r²SCAN+rVV10 with HSE06 band edges gives tetragonal BaTiO₃(100) grown on monoclinic Y₂Si₂O₇(110) a valence offset (film less substrate) of 0.72 eV and a conduction offset (film less substrate) of -2.61 eV.

DFT-r2SCAN gives defect wurtzite C₂HN₃ (at 300 K) a frequency below which heat is carried in 100 nm grains (90%) of 559 cm-1.

DFT-r2SCAN predicts that the Mössbauer signal from 197Au nuclei in Ca₂IrAu (P4/mmm, tetragonal) has a quadrupole splitting (Au) of -0.18 mm/s, a field gradient Vzz (Au) of -1.70 ×10²¹ V/m² and a field gradient's asymmetry (Au) of 0.00.

DFT-r2SCAN gives LaMg₂Ni₉ (R-3m, rhombohedral) a spin wave stiffness of 672 meV Å² and an exchange stiffness of 5.4 pJ/m.

DFT-r2SCAN gives BaIr2P2 (I4/mmm) a field gradient Vzz (Ir) of 3.08 ×10²¹ V/m² and a field gradient's asymmetry (Ir) of 0.00.

HSE06 + SOC predicts that holes in ZnTe (P63mc) has a Seebeck coefficient at 900 K (doping 1e+18 per cm³) of 595 μV/K, a Seebeck coefficient at 900 K (doping 1e+19 per cm³) of 398 μV/K, a Seebeck coefficient at 900 K (doping 1e+20 per cm³) of 209 μV/K and a Seebeck coefficient at 900 K (doping 1e+21 per cm³) of 72 μV/K.

DFT-r2SCAN predicts that Sr₂PtZn₃Al₄ (P-4m2, tetragonal) has a universal anisotropy index of 0.49.

DFT-r2SCAN gives the Mössbauer signal from 99Ru nuclei in Y₁₀Mg₃Ru (P6₃/mmc, hexagonal) a quadrupole coupling (Ru) of 0.79 mm/s, a field gradient Vzz (Ru) of 10.2 ×10²¹ V/m² and a field gradient's asymmetry (Ru) of 0.07.

DFT-r2SCAN gives Sc₃Zr₃FeSb₂ (P-62m, hexagonal) a Curie temperature of 466 K and a magnon bandwidth of 472 meV.

r²SCAN + SOC predicts that FeRh₅Zn₄ (P4/mmm, tetragonal) has a magnetic anisotropy constant of -0.15 MJ/m³ and a magnetic anisotropy energy of -0.13 meV per magnetic atom.

DFT-r2SCAN predicts that bertrandite Be₄Si₂O₇(OH)₂ (remark: signs depend on the cell's orientation) has an ions' part of the Pockels coefficient (r42) of -0.03 pm/V.

DFT-HSE06 gives the S vacancy in orthorhombic FeS₂ a transition level above valence band (+2/+1) of 0.61 eV, a transition level below conduction band (+2/+1) of 1.62 eV, a transition level above valence band (+1/0) of 0.95 eV, a transition level below conduction band (+1/0) of 1.28 eV, a transition level above valence band (0/-1) of 1.48 eV and a transition level below conduction band (0/-1) of 0.76 eV.

r²SCAN+rVV10 with HSE06 band edges predicts that 1L-HfS₂/1L-GeBi₂Te₄ has an electron barrier from the lower sheet into the upper of 0.013 eV.

r²SCAN with HSE06 band edges predicts that a Sb-on-Ge antisite defect in AgGeSbO₅ (C2/c, monoclinic) (remark: further charges may be stable) has a transition level below conduction band (+1/-1) of 0.08 eV.

DFT-r2SCAN gives La₈Au₂Al (Imm2, orthorhombic) a Young's modulus of 38.8 GPa and a universal anisotropy index of 0.61.

DFT-r2SCAN predicts that the Mössbauer signal from 197Au nuclei in SrAuCd (Pnma, orthorhombic) has a quadrupole splitting (Au) of 2.39 mm/s, a field gradient Vzz (Au) of 20.5 ×10²¹ V/m² and a field gradient's asymmetry (Au) of 0.79.